| Formula | Space group | System | Functional | Remark | Result |
|---|---|---|---|---|---|
| Hf-Ru-Cu compound HfRu5Cu2 | P1 | - | DFT (r2SCAN) | - | ρ_calc 12.12 g/cm3; ΔE vs. competing phases 75 meV atom⁻¹; E_coh per atom 5.85 eV atom⁻¹; D(E_F) 0.58 per eV per atom |
| Sr8Ni4O15 (strontium nickel oxide) | Pmmm | - | r²SCAN+U | the magnetic order is undecided | maximum magnetic moment on an individual atom 1.03 Bohr magnetons; μ_0M 0.07 T; Fermi-level spin polarization magnitude 98 %; min(E_non-FM) − E_FM 2 meV per magnetic atom |
| WOI2 | C2/m | - | r²SCAN+rVV10 | - | E_f -0.8 eV atom⁻¹ |
| Li3Mo4O5N3 | C2/m | gap: HSE06, wavelength: 589, thickness: 500 | r²SCAN with independent particles and HSE06's gap | - | polarization-dependent absorption edge shift 0.42 eV; linear absorption coefficient at a wavelength of 589 nm 8.26 per μm; theoretical maximum solar cell efficiency for a film 500 nm thick 11.8 %; ε_∞ (IPA) 9.32 |
| Ti2TaC | P21/m | - | DFT (r2SCAN) | - | ρ_calc 8.33 g/cm3; ΔE vs. competing phases 42 meV atom⁻¹; E_coh per atom 6.76 eV atom⁻¹; D(E_F) 0.82 per eV per atom |
| TaCoAs2 (tantalum cobalt arsenide) | Pnma | - | r²SCAN+rVV10 | - | E_f -0.1 eV atom⁻¹ |
| Ba2Ag4O3 (barium silver oxide) | Cmcm | no spin | DFT (r2SCAN) | - | E_f -1.3 eV atom⁻¹ |
| inverse Heusler Cr2CoGa | - | - | DFT (r2SCAN) | - | atomic volume 13 Å³/atom |
| Ti-Mo-Pt compound TiMoPt2 | P4/nmm | - | DFT (r2SCAN) | - | net spin moment 0.0 Bohr magnetons per atom |
| AlZr3N5 (aluminum zirconium nitride) | Amm2 | - | DFT (r2SCAN) | - | atomic volume 12 Å³/atom |
| Mn-Co-Ni compound Mn4Co4Ni | P-3m1 | (10-12) surface plane | DFT (r2SCAN) | - | specific surface energy 1.8 J m-2 |
| Li22Cu4O13 | C2/m | - | DFT (r2SCAN) | - | atomic volume 9 Å³/atom |
| Ta2CoB2 (tantalum cobalt boride) | Immm | (013) surface plane | DFT (r2SCAN) | - | specific surface energy 3.5 J m-2 |
| Sr2Zn2TiN4 (strontium zinc titanium nitride) | P-1 | - | DFT (r2SCAN) | - | E_f -0.9 eV atom⁻¹ |
| MgB2C6 | P2_1/c | - | hybrid DFT (HSE06) | - | calculated E_g 0.9 eV |
| YFe2OsB2 (yttrium iron osmium boride) | P6_422 | - | DFT (r2SCAN) | - | net spin moment 0.0 Bohr magnetons per atom |